Relaxed structures from a DFT study of these cases:
- a regular Si-Si bond with added H and F near the interface of SiO2 on Si(001) (model 3)
- a regular Si-Si bond near the interface of SiO2 on Si(001) (model 3)

They can include metastable forms and reference structures, such as a clean host or a free molecule. Learned potentials proposed many of the starting structures, and made any amorphous part.

A periodic cell (FH7O69Si133, charge +2), relaxed in r2SCAN:
210
Lattice="10.8886 0 0 0 10.8886 0 0.5359 0.1607 30.0152" pbc="T T T"
O 2.823 8.215 0.151
O 8.321 2.728 0.252
Si 4.387 4.091 0.613
Si 1.676 7.12 0.594
Si 3.946 9.335 0.61
Si 1.281 1.276 0.668
Si 9.143 9.082 0.73
Si 7.26 1.574 0.76
Si 7.444 7.382 0.758
Si 9.428 3.792 0.856
Si 2.826 5.421 1.833
Si 2.836 0.057 1.944
Si 5.581 8.226 1.933
Si 5.664 2.764 2.042
Si 8.306 5.534 1.974
Si 0.094 8.212 1.962
Si 8.316 10.85 2.073
Si 0.063 2.62 2.155
Si 4.217 6.782 3.236
Si 4.222 1.396 3.315
Si 1.488 4.106 3.297
Si 1.456 9.591 3.313
Si 6.96 4.177 3.375
Si 9.71 6.806 3.365
Si 6.846 9.588 3.386
Si 9.635 1.281 3.49
Si 2.849 8.178 4.607
Si 5.534 0.062 4.746
Si 2.856 2.764 4.67
Si 8.289 2.758 4.727
Si 0.162 5.451 4.717
Si 5.549 5.494 4.7
Si 8.281 8.194 4.671
Si 0.148 10.866 4.792
Si 4.203 4.126 6.049
Si 1.515 6.845 6.035
Si 6.923 6.851 6.045
Si 4.169 9.541 6.029
Si 1.497 1.405 6.056
Si 6.914 1.423 6.081
Si 9.67 4.101 6.065
Si 9.63 9.526 6.083
Si 8.289 0.047 7.42
Si 0.133 2.747 7.429
Si 5.563 2.786 7.426
Si 2.859 5.494 7.417
Si 8.287 5.475 7.388
Si 5.554 8.214 7.399
Si 11.018 8.177 7.408
Si 2.834 10.916 7.402
Si 4.185 1.413 8.736
Si 9.65 6.821 8.746
Si 9.646 1.405 8.796
Si 1.496 4.119 8.759
Si 6.932 4.144 8.78
Si 4.215 6.86 8.786
Si 1.465 9.568 8.763
Si 6.906 9.584 8.755
Si 5.543 0.081 10.089
Si 2.861 2.771 10.121
Si 5.583 5.505 10.148
Si 11.009 5.463 10.099
Si 2.837 8.231 10.132
Si 8.275 8.193 10.072
Si 11.015 10.927 10.142
Si 8.285 2.786 10.154
Si 1.476 6.818 11.441
Si 9.609 9.544 11.434
Si 1.513 1.408 11.48
Si 6.846 1.453 11.469
Si 4.22 4.136 11.492
Si 9.675 4.14 11.508
Si 6.953 6.872 11.497
Si 4.196 9.64 11.467
Si 8.188 10.903 12.724
Si 11.069 2.775 12.834
Si 2.842 5.483 12.825
Si 10.957 8.143 12.759
Si 5.569 8.277 12.79
Si 2.89 0.118 12.893
Si 5.541 2.809 12.922
Si 8.32 5.518 12.876
Si 9.517 1.413 13.988
Si 1.491 9.463 14.019
Si 4.181 6.951 14.101
Si 1.545 4.117 14.24
Si 6.963 4.179 14.245
Si 6.834 9.665 14.205
Si 9.7 6.84 14.273
Si 4.191 1.503 14.377
Si 11.023 10.957 15.106
Si 8.367 2.75 15.509
Si 5.651 5.722 15.47
Si 2.796 8.234 15.495
Si 8.282 8.301 15.497
Si 11.081 5.45 15.609
Si 5.565 0.127 15.694
Si 3.031 3.05 15.792
O 1.041 1.037 16.015
H 10.473 10.148 16.411
Si 6.632 7.346 16.728
Si 10.066 3.714 16.807
Si 3.961 9.72 16.845
Si 4.188 4.715 16.912
Si 1.754 6.654 16.891
Si 7.248 1.293 16.95
Si 9.14 9.668 17.141
Si 0.794 2.069 17.264
O 2.308 2.666 17.273
O 2.99 5.72 17.433
O 8.328 0.13 17.478
H 3.031 10.626 17.579
H 9.547 4.081 18.136
O 6.838 2.246 18.208
O 5.024 4.173 18.196
O 1.013 7.358 18.16
Si 5.325 8.563 18.311
O 9.767 8.923 18.418
O 11.215 1.157 18.515
Si 6.318 3.592 18.966
O 7.473 4.759 19.043
Si 10.631 7.688 19.089
O 6.026 9.819 19.104
O 9.691 6.36 19.191
O 4.727 7.529 19.415
F 7.418 7.328 19.503
Si 8.233 5.983 19.79
Si 11.014 1.257 20.134
O 5.884 3.167 20.441
O 9.437 1.235 20.528
O 0.795 2.654 20.541
O 11.15 8.199 20.517
Si 5.769 10.372 20.628
O 4.765 0.749 20.659
O 0.806 10.823 20.797
O 3.336 2.893 21.062
Si 4.734 7.603 21.053
Si 4.795 2.266 21.248
O 7.164 10.893 21.197
O 1.752 4.984 21.352
O 8.273 5.809 21.375
Si 1.86 3.361 21.534
O 3.23 7.251 21.51
O 5.144 9.124 21.456
Si 11.034 9.503 21.486
Si 8.667 0.31 21.633
O 5.78 6.551 21.694
O 9.456 9.788 21.713
Si 2.465 6.076 22.316
Si 7.068 5.943 22.471
O 5.289 2.286 22.784
O 0.843 9.184 22.894
O 1.471 2.85 23.009
O 6.814 4.457 23.012
O 8.671 1.052 23.053
O 3.594 5.249 23.134
O 1.426 6.694 23.377
O 7.508 6.944 23.653
H 1.762 3.312 23.804
Si 6.072 3.267 23.812
Si 0.664 7.986 23.977
O 9.998 7.613 24.144
Si 8.103 1.123 24.563
O 7.102 2.387 24.677
Si 3.85 5.032 24.709
O 5.038 3.958 24.835
Si 8.617 7.154 24.823
O 7.318 10.629 24.904
O 2.5 4.34 25.285
O 4.184 6.453 25.381
O 1.266 8.441 25.389
O 9.361 1.378 25.542
O 8.796 5.719 25.561
O 5.556 8.723 25.744
H 2.769 10.459 25.732
O 8.115 8.297 25.861
Si 6.986 9.462 25.984
O 0.76 2.643 26.211
Si 2.142 9.331 26.427
Si 4.622 7.592 26.451
Si 2.017 3.562 26.621
Si 10.166 2.173 26.688
Si 9.025 5.126 27.048
O 3.301 8.338 27.021
O 9.363 3.536 27.067
O 3.218 2.652 27.189
O 6.97 10.176 27.442
O 5.413 4.148 27.454
O 5.458 6.823 27.615
O 1.169 9.914 27.589
O 5.404 1.442 27.732
O 1.691 4.696 27.713
O 10.258 5.984 27.685
O 10.369 1.119 27.906
O 7.687 5.372 27.911
Si 4.617 2.831 27.97
Si 6.101 5.438 28.16
Si 6.174 0.23 28.484
Si 0.625 5.517 28.592
Si 11.054 10.698 28.583
O 9.938 9.668 29.164
O 1.409 6.751 29.277
H 7.693 7.323 29.34
O 5.11 10.195 29.288
O 7.23 0.926 29.484
H 2.301 2.335 29.629
O 4.373 3.129 29.556
O 10.922 4.498 29.684
O 5.815 5.334 29.761
O 0.943 0.272 29.928

A periodic cell (FH7O69Si133, charge +2), relaxed in r2SCAN:
210
Lattice="10.8886 0 0 0 10.8886 0 0.5359 0.1607 30.0152" pbc="T T T"
O 2.808 8.224 0.136
O 8.307 2.736 0.242
Si 4.378 4.086 0.618
Si 1.659 7.128 0.574
Si 3.931 9.344 0.594
Si 1.272 1.289 0.657
Si 7.432 7.393 0.747
Si 9.133 9.085 0.725
Si 7.252 1.579 0.756
Si 9.408 3.807 0.841
Si 2.811 5.429 1.814
Si 2.829 0.07 1.928
Si 5.569 8.24 1.917
Si 5.658 2.766 2.041
Si 8.291 5.546 1.963
Si 0.085 8.219 1.952
Si 0.055 2.643 2.133
Si 8.313 10.86 2.063
Si 4.206 6.792 3.214
Si 4.214 1.401 3.304
Si 1.476 4.121 3.282
Si 1.45 9.603 3.295
Si 6.951 4.188 3.364
Si 9.7 6.815 3.351
Si 6.837 9.6 3.37
Si 9.632 1.3 3.468
Si 2.847 2.777 4.649
Si 2.844 8.191 4.587
Si 5.528 0.072 4.733
Si 8.285 2.773 4.708
Si 0.153 5.464 4.704
Si 5.539 5.509 4.679
Si 8.274 8.209 4.652
Si 0.145 10.886 4.765
Si 1.492 1.419 6.035
Si 4.194 4.139 6.023
Si 1.509 6.862 6.013
Si 6.915 6.864 6.021
Si 4.165 9.55 6.013
Si 6.911 1.437 6.059
Si 9.663 4.114 6.051
Si 9.629 9.549 6.052
Si 2.828 0.04 7.378
Si 8.29 0.064 7.394
Si 5.558 2.804 7.396
Si 11.017 2.759 7.407
Si 2.853 5.508 7.391
Si 8.28 5.496 7.367
Si 5.554 8.225 7.38
Si 11.015 8.206 7.376
Si 4.188 1.423 8.7
Si 1.484 4.139 8.731
Si 9.641 6.863 8.708
Si 1.466 9.581 8.744
Si 6.92 9.592 8.726
Si 9.646 1.417 8.775
Si 6.922 4.163 8.752
Si 4.212 6.869 8.76
Si 5.553 0.086 10.042
Si 11.001 5.514 10.047
Si 2.858 2.783 10.074
Si 8.282 2.81 10.115
Si 5.579 5.524 10.129
Si 2.843 8.24 10.108
Si 8.277 8.213 10.069
Si 11.004 10.928 10.123
Si 1.514 1.419 11.428
Si 6.853 1.456 11.418
Si 9.645 4.221 11.438
Si 1.467 6.841 11.418
Si 4.232 9.633 11.424
Si 4.204 4.145 11.451
Si 6.943 6.893 11.49
Si 9.618 9.548 11.451
Si 11.073 2.872 12.692
Si 8.199 10.95 12.714
Si 2.926 0.116 12.806
Si 5.55 2.818 12.847
Si 2.845 5.509 12.789
Si 10.991 8.155 12.793
Si 5.587 8.299 12.811
Si 8.302 5.555 12.88
Si 9.571 1.562 13.855
Si 1.588 9.513 14.003
Si 4.181 6.947 14.098
Si 1.511 4.141 14.159
Si 6.912 4.188 14.207
Si 6.873 9.675 14.239
Si 4.227 1.476 14.264
Si 9.671 6.856 14.316
H 9.673 9.664 14.652
Si 10.714 10.711 14.822
Si 8.272 2.697 15.428
Si 5.51 5.595 15.498
Si 2.759 8.177 15.503
Si 2.801 2.783 15.615
Si 11.007 5.352 15.601
Si 8.312 8.35 15.634
Si 5.507 0.101 15.682
O 1.775 1.707 16.425
O 10.553 10.914 16.56
Si 6.587 7.254 16.735
Si 9.951 3.563 16.775
Si 3.931 9.659 16.847
Si 7.157 1.288 16.943
Si 3.961 4.489 16.911
Si 1.651 6.582 16.874
Si 0.337 1.591 17.163
Si 9.236 9.88 17.224
O 2.82 5.561 17.415
O 8.19 0.164 17.605
H 3.001 10.541 17.608
O 6.788 2.333 18.137
H 9.511 3.92 18.143
O 0.955 7.335 18.14
O 4.854 4.088 18.211
Si 5.295 8.497 18.312
O 9.858 9.072 18.469
O 0.408 1.131 18.679
Si 6.227 3.63 18.937
O 7.328 4.861 18.976
O 9.584 6.443 19.114
Si 10.598 7.729 19.082
O 5.966 9.774 19.101
O 4.658 7.489 19.424
F 7.351 7.418 19.562
Si 8.145 6.043 19.75
Si 11.016 1.211 20.274
O 5.869 3.178 20.427
O 11.136 8.15 20.536
O 4.78 0.744 20.648
O 9.42 1.151 20.562
Si 5.738 10.331 20.623
O 0.746 2.608 20.727
O 0.804 10.772 20.921
O 3.326 2.861 21.062
Si 4.683 7.578 21.06
Si 4.799 2.257 21.244
O 7.148 10.801 21.206
O 8.228 5.793 21.324
O 1.736 4.933 21.436
O 3.187 7.219 21.541
O 5.08 9.104 21.457
Si 11.018 9.429 21.545
Si 1.879 3.317 21.635
Si 8.642 0.226 21.658
O 5.744 6.535 21.694
O 9.438 9.708 21.762
Si 7.047 5.931 22.449
Si 2.462 6.038 22.371
O 5.304 2.277 22.776
O 0.831 9.096 22.944
O 6.814 4.447 23.006
O 8.655 0.999 23.06
O 1.602 2.799 23.129
O 3.624 5.228 23.159
O 1.446 6.631 23.466
O 7.501 6.935 23.625
Si 6.085 3.254 23.811
H 1.869 3.304 23.907
Si 0.653 7.915 24.041
O 9.991 7.529 24.18
Si 8.107 1.102 24.573
O 7.12 2.377 24.672
Si 3.879 5.014 24.734
O 5.058 3.93 24.849
Si 8.582 7.115 24.824
O 7.312 10.62 24.926
O 2.523 4.336 25.314
O 4.213 6.435 25.402
O 9.378 1.361 25.533
O 1.228 8.394 25.456
O 8.709 5.676 25.564
H 2.759 10.406 25.716
O 5.544 8.724 25.759
O 8.097 8.272 25.855
Si 6.982 9.448 25.998
O 0.762 2.651 26.227
Si 4.631 7.582 26.471
Si 2.138 9.299 26.451
Si 2.025 3.557 26.644
Si 10.168 2.162 26.687
Si 9.008 5.1 27.045
O 3.301 8.31 27.041
O 9.345 3.512 27.064
O 3.224 2.638 27.201
O 5.411 4.153 27.463
O 6.978 10.158 27.457
O 10.268 5.965 27.62
O 5.484 6.825 27.63
O 1.192 9.916 27.617
O 5.424 1.445 27.718
O 1.708 4.691 27.738
O 10.371 1.107 27.903
Si 4.627 2.826 27.973
O 7.7 5.35 27.954
Si 6.11 5.434 28.179
Si 6.174 0.226 28.48
Si 0.614 5.526 28.57
Si 11.054 10.694 28.591
O 9.934 9.66 29.156
O 1.382 6.771 29.257
H 7.686 7.338 29.327
O 5.091 10.203 29.27
O 7.223 0.919 29.488
H 2.285 2.329 29.599
O 4.381 3.115 29.56
O 10.883 4.524 29.66
O 5.809 5.333 29.775
O 0.92 0.277 29.945

A periodic cell (FH7O69Si133, charge +2), relaxed in r2SCAN:
210
Lattice="10.8886 0 0 0 10.8886 0 0.5359 0.1607 30.0152" pbc="T T T"
O 2.818 8.208 0.147
O 8.319 2.722 0.249
Si 4.384 4.088 0.62
Si 1.67 7.114 0.592
Si 3.939 9.329 0.608
Si 1.278 1.274 0.673
Si 9.137 9.08 0.726
Si 7.257 1.571 0.763
Si 9.429 3.785 0.848
Si 7.443 7.377 0.752
Si 2.821 5.417 1.833
Si 2.831 0.05 1.944
Si 5.578 8.219 1.927
Si 5.662 2.759 2.044
Si 8.306 5.528 1.965
Si 0.089 8.208 1.957
Si 8.313 10.845 2.072
Si 0.061 2.618 2.156
Si 4.218 6.774 3.233
Si 4.221 1.387 3.312
Si 1.488 4.1 3.298
Si 1.453 9.582 3.313
Si 6.963 4.17 3.372
Si 9.709 6.797 3.359
Si 6.844 9.579 3.382
Si 9.636 1.272 3.488
Si 2.847 8.167 4.602
Si 5.532 0.051 4.742
Si 8.289 2.748 4.722
Si 2.855 2.753 4.667
Si 0.159 5.442 4.713
Si 5.55 5.485 4.696
Si 8.278 8.183 4.664
Si 0.146 10.855 4.792
Si 4.205 4.112 6.045
Si 1.515 6.833 6.029
Si 6.924 6.839 6.042
Si 4.169 9.528 6.024
Si 1.5 1.392 6.055
Si 6.914 1.409 6.075
Si 9.671 4.088 6.06
Si 9.626 9.511 6.079
Si 0.132 2.731 7.423
Si 5.564 2.77 7.42
Si 2.857 5.479 7.41
Si 8.289 5.46 7.383
Si 5.553 8.201 7.393
Si 11.017 8.162 7.402
Si 2.838 10.901 7.4
Si 8.282 10.918 7.416
Si 4.197 1.394 8.736
Si 9.652 6.805 8.742
Si 9.646 1.383 8.787
Si 1.495 4.1 8.753
Si 6.937 4.125 8.772
Si 4.213 6.845 8.776
Si 1.464 9.553 8.756
Si 6.899 9.569 8.757
Si 5.542 0.062 10.109
Si 2.861 2.746 10.109
Si 8.287 2.762 10.143
Si 11.008 5.441 10.094
Si 5.585 5.489 10.131
Si 2.835 8.215 10.122
Si 8.275 8.178 10.062
Si 11.012 10.906 10.136
Si 1.477 6.802 11.43
Si 9.609 9.522 11.431
Si 1.515 1.385 11.471
Si 6.872 1.425 11.483
Si 4.224 4.112 11.467
Si 9.678 4.109 11.498
Si 6.954 6.853 11.48
Si 4.175 9.621 11.477
Si 11.076 2.747 12.823
Si 2.855 5.466 12.795
Si 8.319 5.486 12.848
Si 10.947 8.11 12.75
Si 5.577 8.266 12.769
Si 8.232 10.892 12.754
Si 2.843 0.079 12.913
Si 5.542 2.791 12.901
Si 9.618 1.362 14.036
Si 4.193 6.931 14.067
Si 1.401 9.462 14.058
Si 1.548 4.109 14.204
Si 6.962 4.161 14.222
Si 6.85 9.628 14.197
Si 4.193 1.472 14.343
Si 9.671 6.813 14.251
Si 10.788 10.695 15.34
Si 5.664 5.718 15.448
Si 2.777 8.191 15.445
Si 8.35 2.702 15.462
Si 8.302 8.282 15.507
Si 11.091 5.447 15.575
Si 5.583 0.118 15.666
Si 3.05 3.049 15.731
O 1.074 0.803 16.184
H 1.87 0.311 16.518
Si 10.035 3.71 16.733
Si 6.604 7.38 16.694
Si 3.973 9.679 16.767
Si 7.274 1.256 16.95
Si 4.217 4.689 16.877
Si 1.78 6.618 16.879
Si 9.338 9.78 16.945
O 2.302 2.605 17.2
Si 0.762 2.116 17.298
O 3.005 5.665 17.409
O 8.331 10.977 17.45
H 3 10.616 17.452
H 9.608 4.025 18.113
O 6.883 2.225 18.205
O 5.053 4.13 18.15
O 1.083 7.303 18.173
O 9.934 8.985 18.239
Si 5.306 8.587 18.304
O 11.201 1.243 18.564
Si 6.353 3.58 18.936
O 7.497 4.763 18.998
Si 10.658 7.733 19.001
O 9.673 6.428 19.097
O 5.982 9.855 19.09
F 7.383 7.337 19.425
O 4.704 7.555 19.405
Si 8.237 6.018 19.723
Si 10.99 1.305 20.186
O 5.902 3.179 20.415
O 11.132 8.235 20.452
O 9.412 1.279 20.554
O 0.78 2.692 20.599
Si 5.742 10.404 20.617
O 4.739 0.782 20.653
O 0.78 10.853 20.803
O 3.343 2.948 21.025
Si 4.727 7.627 21.045
Si 4.796 2.305 21.227
O 7.135 10.931 21.188
O 8.28 5.862 21.312
O 1.741 5.013 21.381
O 5.13 9.15 21.447
Si 11.003 9.511 21.448
O 3.228 7.274 21.515
Si 8.642 0.318 21.627
Si 1.879 3.394 21.558
O 5.785 6.579 21.671
O 9.421 9.789 21.658
Si 2.468 6.106 22.333
Si 7.087 5.97 22.426
O 5.282 2.335 22.765
O 0.808 9.187 22.855
O 1.546 2.857 23.036
O 6.848 4.475 22.957
O 8.676 1.02 23.065
O 3.602 5.274 23.138
O 1.442 6.725 23.402
O 7.526 6.957 23.621
H 1.841 3.32 23.829
Si 6.096 3.306 23.78
Si 0.658 8.018 23.972
O 10.001 7.625 24.157
Si 8.095 1.128 24.566
O 7.117 2.412 24.642
Si 3.867 5.048 24.711
O 5.091 4.015 24.818
Si 8.611 7.165 24.813
O 7.286 10.652 24.917
O 2.534 4.316 25.28
O 4.162 6.471 25.393
O 1.264 8.516 25.367
O 9.349 1.38 25.549
O 8.78 5.732 25.557
O 8.096 8.31 25.843
O 5.537 8.735 25.755
H 2.792 10.502 25.767
Si 6.968 9.473 25.988
O 0.751 2.653 26.204
Si 2.142 9.369 26.433
Si 4.603 7.606 26.464
Si 2.014 3.563 26.617
Si 10.157 2.183 26.689
Si 9.008 5.135 27.043
O 3.28 8.353 27.027
O 9.351 3.547 27.057
O 3.198 2.645 27.208
O 5.379 4.156 27.455
O 6.964 10.175 27.45
O 5.436 6.831 27.626
O 1.161 9.939 27.592
O 5.399 1.446 27.732
O 1.678 4.716 27.685
O 10.237 5.991 27.691
O 10.362 1.137 27.913
O 7.663 5.373 27.897
Si 4.603 2.829 27.979
Si 6.079 5.442 28.16
Si 6.164 0.232 28.487
Si 0.613 5.518 28.585
Si 11.042 10.713 28.589
O 9.927 9.675 29.16
O 1.398 6.746 29.278
H 7.692 7.315 29.334
O 5.097 10.197 29.287
O 7.219 0.925 29.488
H 2.299 2.327 29.631
O 4.371 3.121 29.566
O 10.922 4.481 29.668
O 5.807 5.33 29.763
O 0.925 0.277 29.939

A periodic cell (FH7O69Si133, charge +2), relaxed in r2SCAN:
210
Lattice="10.8886 0 0 0 10.8886 0 0.5359 0.1607 30.0152" pbc="T T T"
O 2.82 8.208 0.148
O 8.321 2.723 0.249
Si 4.384 4.089 0.62
Si 1.67 7.114 0.591
Si 3.94 9.329 0.608
Si 1.276 1.275 0.673
Si 9.138 9.081 0.725
Si 7.257 1.573 0.761
Si 9.431 3.786 0.847
Si 7.443 7.378 0.752
Si 2.82 5.417 1.832
Si 2.831 0.05 1.943
Si 5.577 8.22 1.927
Si 5.664 2.761 2.043
Si 8.307 5.529 1.963
Si 0.09 8.208 1.955
Si 8.311 10.846 2.071
Si 0.059 2.618 2.157
Si 4.216 6.774 3.233
Si 4.221 1.389 3.311
Si 1.486 4.101 3.299
Si 1.452 9.583 3.312
Si 6.964 4.171 3.372
Si 9.709 6.799 3.358
Si 6.843 9.58 3.383
Si 9.633 1.273 3.488
Si 2.847 8.169 4.601
Si 5.53 0.053 4.741
Si 8.287 2.749 4.722
Si 2.854 2.754 4.667
Si 0.158 5.444 4.713
Si 5.548 5.485 4.695
Si 8.277 8.184 4.664
Si 0.142 10.855 4.789
Si 4.203 4.115 6.045
Si 1.514 6.836 6.029
Si 6.923 6.84 6.041
Si 4.167 9.53 6.024
Si 1.496 1.391 6.05
Si 6.911 1.413 6.077
Si 9.669 4.089 6.061
Si 9.623 9.514 6.081
Si 11.019 2.73 7.419
Si 5.562 2.774 7.422
Si 2.856 5.482 7.409
Si 8.285 5.461 7.383
Si 5.553 8.203 7.392
Si 11.014 8.164 7.4
Si 2.831 10.902 7.396
Si 8.278 10.922 7.418
Si 4.185 1.397 8.73
Si 1.495 4.1 8.748
Si 9.649 6.807 8.739
Si 9.642 1.39 8.787
Si 6.933 4.129 8.777
Si 4.216 6.848 8.777
Si 1.461 9.554 8.757
Si 6.895 9.57 8.761
Si 5.526 0.067 10.1
Si 2.864 2.756 10.11
Si 8.284 2.766 10.149
Si 11 5.433 10.084
Si 5.583 5.494 10.14
Si 2.833 8.215 10.121
Si 8.275 8.178 10.064
Si 11.007 10.911 10.134
Si 1.486 6.779 11.415
Si 9.605 9.529 11.432
Si 1.496 1.406 11.46
Si 6.853 1.425 11.471
Si 4.228 4.115 11.481
Si 9.673 4.12 11.506
Si 6.955 6.86 11.489
Si 4.17 9.619 11.484
Si 10.944 8.085 12.722
Si 8.187 10.877 12.74
Si 11.073 2.764 12.831
Si 2.851 5.457 12.814
Si 5.58 8.27 12.784
Si 2.863 0.149 12.903
Si 5.556 2.798 12.911
Si 8.32 5.502 12.867
Si 1.599 9.333 13.907
Si 9.545 1.389 13.972
Si 4.221 6.908 14.078
Si 1.548 4.103 14.233
Si 6.98 4.158 14.248
Si 6.837 9.632 14.23
Si 9.685 6.824 14.274
Si 4.204 1.498 14.364
H 0.406 9.671 14.978
Si 8.374 2.712 15.501
Si 5.681 5.707 15.474
Si 2.841 8.181 15.475
Si 8.33 8.316 15.538
Si 10.618 10.961 15.537
Si 11.074 5.43 15.597
Si 5.554 0.122 15.689
Si 3.053 3.041 15.767
O 0.995 0.926 16.068
Si 6.612 7.399 16.692
Si 10.082 3.682 16.8
Si 3.934 9.724 16.821
Si 4.198 4.71 16.902
Si 1.752 6.629 16.87
Si 7.222 1.285 16.968
Si 9.262 9.828 17.058
O 2.344 2.604 17.234
Si 0.824 2.039 17.269
O 2.983 5.694 17.413
H 2.966 10.611 17.523
O 8.206 10.978 17.548
H 9.572 4.053 18.133
O 1.049 7.357 18.138
O 6.824 2.283 18.192
O 5.015 4.197 18.206
Si 5.293 8.594 18.304
O 9.884 9.017 18.319
O 0.344 1.188 18.553
Si 6.323 3.625 18.961
O 7.477 4.797 19.015
Si 10.651 7.753 19.025
O 9.676 6.441 19.114
O 5.969 9.857 19.096
F 7.393 7.365 19.433
O 4.712 7.549 19.405
Si 8.237 6.04 19.738
Si 11.014 1.284 20.167
O 5.899 3.195 20.438
O 9.433 1.254 20.538
O 11.159 8.231 20.471
O 0.789 2.682 20.578
Si 5.75 10.399 20.627
O 4.758 0.784 20.674
O 0.806 10.85 20.824
O 3.344 2.937 21.047
Si 4.731 7.623 21.046
Si 4.801 2.306 21.247
O 7.157 10.905 21.182
O 8.287 5.881 21.325
O 1.747 5.007 21.372
O 3.231 7.268 21.514
O 5.133 9.145 21.453
Si 11.029 9.511 21.469
Si 8.661 0.309 21.623
Si 1.872 3.386 21.551
O 5.787 6.574 21.674
O 9.446 9.784 21.681
Si 2.472 6.096 22.328
Si 7.089 5.975 22.436
O 5.29 2.337 22.784
O 0.83 9.18 22.877
O 1.516 2.862 23.029
O 6.861 4.477 22.963
O 8.675 1.03 23.054
O 3.607 5.266 23.136
O 1.444 6.709 23.401
O 7.52 6.963 23.633
H 1.825 3.317 23.821
Si 6.109 3.311 23.79
Si 0.665 8.001 23.98
O 10.005 7.614 24.155
Si 8.104 1.13 24.559
O 7.13 2.416 24.651
Si 3.873 5.049 24.709
O 5.105 4.027 24.825
Si 8.613 7.166 24.817
O 7.295 10.653 24.913
O 2.543 4.312 25.279
O 4.16 6.476 25.39
O 1.264 8.481 25.385
O 9.362 1.375 25.541
O 8.778 5.732 25.562
H 2.776 10.488 25.748
O 8.108 8.315 25.847
O 5.547 8.734 25.75
Si 6.977 9.475 25.984
O 0.756 2.653 26.201
Si 2.141 9.357 26.433
Si 4.611 7.608 26.46
Si 2.018 3.562 26.616
Si 10.163 2.18 26.683
Si 9.009 5.13 27.045
O 3.293 8.359 27.03
O 9.354 3.542 27.054
O 3.198 2.643 27.213
O 6.967 10.178 27.447
O 5.379 4.154 27.458
O 5.445 6.83 27.62
O 1.165 9.933 27.595
O 5.399 1.445 27.733
O 1.681 4.717 27.682
O 10.237 5.986 27.694
O 10.367 1.134 27.908
O 7.666 5.364 27.904
Si 4.604 2.828 27.981
Si 6.081 5.44 28.16
Si 6.167 0.231 28.486
Si 0.616 5.516 28.584
Si 11.045 10.711 28.587
O 9.928 9.676 29.16
O 1.4 6.746 29.277
H 7.691 7.318 29.334
O 5.102 10.195 29.288
O 7.222 0.926 29.488
H 2.297 2.331 29.632
O 4.373 3.119 29.569
O 10.93 4.479 29.671
O 5.804 5.334 29.763
O 0.926 0.278 29.937
